Simulation summary

Calculations on Al<sub>0.75</sub>Sc<sub>0.25</sub>N in the zinc blende structure with magnesium occupying 4.17% of the cation sites and oxygen 4.17% of the anion sites (zero pressure, one Al<sub>34</sub>Sc<sub>12</sub>Mg<sub>2</sub>N<sub>46</sub>O<sub>2</sub> SQS) with r²SCAN+rVV10 yield an effective coordination number of N of 3.9, a mean bond length of N of 1.935 Å, an effective coordination number of O of 3.7 and a mean bond length of O of 1.984 Å. With r²SCAN+rVV10, we obtain for rs-Ga<sub>0.75</sub>Sc<sub>0.25</sub>N with 8.33 cation% Y (zero pressure, one Ga<sub>32</sub>Sc<sub>12</sub>Y<sub>4</sub>N<sub>48</sub> SQS) an effective coordination number of N of 5.7 and a mean bond length of N of 2.160 Å. With r²SCAN+rVV10, we obtain for wurtzite-structure GaN containing 16.7 at.% zinc and 16.7 at.% silicon relative to total cations ((0001) layer biaxially strained by +2%, one Ga<sub>32</sub>Zn<sub>8</sub>Si<sub>8</sub>N<sub>48</sub> quasirandom cell, no configurational averaging) an effective coordination number of N of 3.7 and a mean bond length of N of 1.917 Å. Calculations on Zn-V codoped zincblende AlN with 4.17% and 2.08% of the cations replaced, respectively (zero pressure, one Al<sub>45</sub>Zn<sub>2</sub>VN<sub>48</sub> SQS) with r²SCAN+rVV10 yield an effective coordination number of N of 3.9 and a mean bond length of N of 1.891 Å. Calculations on La-doped wurtzite Al<sub>0.75</sub>Sc<sub>0.25</sub>N with La on 4.17% of cation sites (zero pressure, one Al<sub>34</sub>Sc<sub>12</sub>La<sub>2</sub>N<sub>48</sub> SQS) with r²SCAN+rVV10 yield an effective coordination number of N of 3.7 and a mean bond length of N of 1.939 Å. With r²SCAN+rVV10, we obtain for layered hexagonal (held flat) Ga0.75Sc0.25N with Al on 16.7% of the cation sites (stress-free, one quasi-random Ga28Sc12Al8N48 cell) an effective coordination number of N of 4.2 and a mean bond length of N of 2.014 Å. Calculations on wurtzite-structure AlN containing 12.5 at.% boron and 12.5 at.% lanthanum relative to total cations (zero pressure, one Al<sub>36</sub>B<sub>6</sub>La<sub>6</sub>N<sub>48</sub> SQS) with r²SCAN+rVV10 yield an effective coordination number of N of 2.8 and a mean bond length of N of 1.781 Å. Calculations on wurtzite-structure AlN containing 4.17 at.% beryllium and 4.17 at.% hafnium relative to total cations (zero pressure, one Al<sub>44</sub>Be<sub>2</sub>Hf<sub>2</sub>N<sub>48</sub> SQS) with r²SCAN+rVV10 yield an effective coordination number of N of 4.0 and a mean bond length of N of 1.892 Å. With r²SCAN+rVV10, we obtain for wurtzite-structure GaN containing 16.7 at.% calcium and 16.7 at.% tin relative to total cations (zero pressure, one Ga<sub>32</sub>Ca<sub>8</sub>Sn<sub>8</sub>N<sub>48</sub> SQS) an effective coordination number of N of 3.6 and a mean bond length of N of 1.994 Å. Calculations on magnesium and silicon co-doped GaN, rocksalt phase, at 16.7% and 16.7% of the cation sites, respectively (zero pressure, one Ga<sub>32</sub>Mg<sub>8</sub>Si<sub>8</sub>N<sub>48</sub> SQS) with r²SCAN+rVV10 yield an effective coordination number of N of 5.5 and a mean bond length of N of 2.059 Å. With r²SCAN+rVV10, we obtain for lithium and zirconium co-doped GaN, rocksalt phase, at 2.08% and 4.17% of the cation sites, respectively (zero pressure, one Ga<sub>45</sub>Zr<sub>2</sub>LiN<sub>48</sub> SQS) an effective coordination number of N of 5.9 and a mean bond length of N of 2.113 Å. Calculations on magnesium and tin co-doped AlN, rocksalt phase, at 12.5% and 12.5% of the cation sites, respectively (zero pressure, one Al<sub>36</sub>Mg<sub>6</sub>Sn<sub>6</sub>N<sub>48</sub> SQS) with r²SCAN+rVV10 yield an effective coordination number of N of 5.8 and a mean bond length of N of 2.066 Å.